{"compound": "RbCa2Y3In2Te8", "space_group": "C2/m, #12", "method": "HSE", "calculated band gap [eV]": 1.06}